t-Hf0.5Zr0.5O2 (101) slab in vacuum (P42/nmc, 6 cation layers), indexed on a 3.6 × 3.6 × 5.2 Å cell, Hf and Zr in alternate planes, bare, doped with 1 Be for Hf and 1 O vacancy per 45 Å² cell, dopants in the second cation layer
functional: one-shot HSE06 on r²SCAN+rVV10 orbitals and geometries
remark: not checked against measurements; the doped film is only metastable
energy of solution per Be ion, wurtzite BeO taken up, monoclinic HfO2 given off: 1.240 eV per Be

a free-standing (10-10) film of 6 cation layers cut from wurtzite (P63mc) ZnO, 2×1 cell, bare, doped with 1 Be for Zn per 34 Å² cell, dopants in the second cation layer
functional: r²SCAN on r²SCAN+rVV10 geometries
remark: not checked against measurements
solution energy (taking up wurtzite BeO and giving off wurtzite ZnO): 0.427 eV per Be
change in vacuum-level discontinuity on dopant incorporation (surface near the dopants minus remote surface): 0.07 eV

a free-standing (101) film of 6 cation layers cut from anatase (I41/amd) TiO2, 2×1 cell, bare, doped with 1 Be for Ti and 1 O vacancy per 39 Å² cell, dopants in the second cation layer
functional: r²SCAN+rVV10
remark: not checked against measurements
solution energy (taking up wurtzite BeO and giving off rutile TiO2): 2.201 eV per Be
change in vacuum-level discontinuity on dopant incorporation (surface near the dopants minus remote surface): 0.59 eV

(100)-cut slab of B1-MgO (Fm-3m) with 7 cationic layers and vacuum on both sides, 3×3 cell, bare, doped with 1 Be for Mg per 79 Å² cell, dopants in the second cation layer
functional: one-shot HSE06 on r²SCAN+rVV10 orbitals and geometries
remark: not checked against measurements
solution energy (taking up wurtzite BeO and giving off rock-salt MgO): 1.683 eV per Be